DFT results

We ran DFT (PBEsol) on MgScSe₂I (#119) (applied [001]–[100] shear of +2.25%) and found that its energy relative to the unstrained structure is 0.492 meV per atom and its shear stress component is 0.245 GPa.